DFT results

the reaction CH3NH2* → CH2NH2* + H* on Co/Si-terminated CoSi(100)
functional: optB88-vdW//rev-vdW-DF2
remark: not checked against measurements
reaction energy relative to isolated adsorbed species, without coadsorbate interactions: 0.43 eV

ring-opening step cyclo[C(CH2CH3)(O)CHCHCHCH]* -> CH3CH2C(O)CHCHCHCH* on the Rh(111) surface
functional: rev-vdW-DF2
remark: not checked against measurements
reaction energy relative to isolated adsorbed species, without coadsorbate interactions: -0.42 eV

MoO(H2O)(NH2)* dissociation to MoO(NH2)* + H2O* on β-Mo2N(001) (Mo/N termination)
functional: RPBE//rev-vdW-DF2
remark: this method puts whole depositions too far uphill
reaction energy relative to isolated adsorbed species, without coadsorbate interactions: 0.01 eV

H atom transfer from adsorbed NH2 to the Al-terminated Al3Ta(110) surface, leaving NH*
functional: r²SCAN+rVV10//rev-vdW-DF2
remark: not checked against measurements
reaction energy relative to isolated adsorbed species, without coadsorbate interactions: 0.40 eV

CCN(a) → CN(a) + C(a), NiAl(110), Al/Ni termination
functional: RPBE//rev-vdW-DF2
remark: not checked against measurements
reaction energy relative to isolated adsorbed species, without coadsorbate interactions: 0.35 eV

the reaction CH2C(C)NCHC* + O* → CHC(C)NCHC* + OH* on Ni(111)
functional: optB88-vdW//rev-vdW-DF2
remark: not checked against measurements
reaction energy relative to isolated adsorbed species, without coadsorbate interactions: 0.31 eV

clean Si(001)-2×1, reaction Si2H6(g) → Si2H5* + H* (dissociative adsorption) at neighbouring atoms of two dimers in one row (bare Ge and bare Ge), 2.36 nm² cell
functional: RPBE//r²SCAN+rVV10
remark: not checked against measurements; a state with two lone dangling bonds may have a lower, spin-polarized form
reaction energy relative to the separated reactants: -0.58 eV

the reaction Pt(acac)* → Pt* + acac* on Si-terminated PtSi(011) (axes b < a < c), acac: acetylacetonate
functional: optB88-vdW//rev-vdW-DF2
remark: this method puts whole depositions too far uphill
reaction energy relative to isolated adsorbed species, without coadsorbate interactions: 0.39 eV